{"compound": "Mg₃ZrIn₄", "space_group": "I4/mmm, #139", "method": "DFT (r2SCAN)", "calculated band gap [eV]": 0.0}